Simulation summary

Nb2AsP in Cm, No. 8, under uniaxial strain of -1.5% in the [100] direction / PBE / mean density of states in a window of roughly ±0.4 eV centred on EF: 0.287 states/eV per atom
WReS2Te2 in Pm, No. 6 / PBE / mean density of states in a window of roughly ±0.4 eV centred on EF: 0.202 states/eV per atom
Co4Ge7Si in C2, +1.5% uniaxial strain along [100], other dimensions held / RPBE / mean density of states in a window of roughly ±0.4 eV centred on EF: 0.427 states/eV per atom
Cr2WMoN4 in P3m1, No. 156 / PBEsol (remark: doubtful) / mean density of states in a window of roughly ±0.4 eV centred on EF: 0.582 states/eV per atom
Cu2CrO4 in C2/c / PBEsol (remark: doubtful: it relaxed to a cell whose proportions differ from the given one's by over 8%) / mean density of states in a window of roughly ±0.4 eV centred on EF: 0.664 states/eV per atom / spin polarization ratio near the Fermi energy: 52.12 % / largest atomic spin magnetic moment: 1.903 Bohr magnetons
HfZrN in Pm, +1.5% biaxial strain in the (001) plane / PBEsol / mean density of states in a window of roughly ±0.4 eV centred on EF: 0.501 states/eV per atom / energy relative to the unstrained structure: 6.653 meV per atom / mean in-plane stress σ∥ (positive = tensile): 4.827 GPa
VPt2Si3 in Pmc2_1, No. 26, biaxially strained by +2.4% in the (001) plane, cell otherwise fixed / r²SCAN / mean density of states in a window of roughly ±0.4 eV centred on EF: 0.363 states/eV per atom / energy relative to the unstrained structure: 20.93 meV per atom / mean in-plane stress σ∥ (positive = tensile): 9.268 GPa
FeNi2ZnAl2 in Pm / PBE / mean density of states in a window of roughly ±0.4 eV centred on EF: 0.610 states/eV per atom / spin polarization ratio near the Fermi energy: -11.93 % / largest atomic spin magnetic moment: 0.780 Bohr magnetons
ZrN in I4/mmm, No. 139, at 10 GPa / PBE / mean density of states in a window of roughly ±0.4 eV centred on EF: 0.304 states/eV per atom
ZrCo6Ge3Si3 in P-6m2, -1% biaxial strain in the (0001) plane / PBEsol / mean density of states in a window of roughly ±0.4 eV centred on EF: 0.674 states/eV per atom / energy relative to the unstrained structure: 3.055 meV per atom / mean in-plane stress σ∥ (positive = tensile): -4.131 GPa
WTiAl10 in P312, -3% uniaxial strain along [0001] / PBE (remark: doubtful) / mean density of states in a window of roughly ±0.4 eV centred on EF: 0.466 states/eV per atom
Nb5TiC3B3 in P3m1, No. 156, at 7.5 GPa / r²SCAN / mean density of states in a window of roughly ±0.4 eV centred on EF: 0.329 states/eV per atom
PdNi7Si8 in Cm, No. 8 / r²SCAN / mean density of states in a window of roughly ±0.4 eV centred on EF: 0.268 states/eV per atom
Mo7CrN8 in P3m1, No. 156, (0001)-plane biaxial strain: +3.6% / TPSS (remark: doubtful: the average over energy may be far from the value at the Fermi level itself, and can even change the other way) / mean density of states in a window of roughly ±0.4 eV centred on EF: 0.411 states/eV per atom
AuPdSn2 in P-31m, No. 162, at 2 GPa / PBEsol (remark: doubtful) / mean density of states in a window of roughly ±0.4 eV centred on EF: 0.351 states/eV per atom
WMo3Te8 in Pm, No. 6, biaxially strained by +2% in the (001) plane, cell otherwise fixed / PBE+D3(BJ) / mean density of states in a window of roughly ±0.4 eV centred on EF: 0.370 states/eV per atom / energy relative to the unstrained structure: 10.54 meV per atom / mean in-plane stress σ∥ (positive = tensile): 3.496 GPa